Simulation summary

HfWV₂Si₄ (Pmm2)
functional: LDA
remark: doubtful: it includes the strain energy of another functional's geometry
formation energy per atom: -0.30 eV/atom

Ni3Co4Ag (Cm)
functional: PBEsol
mean Ni-site bond distance (CN = 12): 2.522 Å

HfSnPtS₆ (P3̄1m)
functional: rev-vdW-DF2
average volume per atom: 21.8 Å3/atom

C₃₂H₂₆N₂O₄ (P1̄)
functional: LDA
remark: doubtful: it includes the strain energy of another functional's geometry
formation energy per atom: -0.23 eV/atom